Simulation summary

1. SrPt4Sb6 in C2/c: r²SCAN average volume per atom 24.6 A^3/atom
2. Ga2RhSc2 in C2/m: r²SCAN average volume per atom 18.3 A^3/atom
3. Ca7InN4 in Pbam: r²SCAN average volume per atom 20.9 A^3/atom
4. Al2Cu2NbTa in Amm2: r²SCAN average volume per atom 14.4 A^3/atom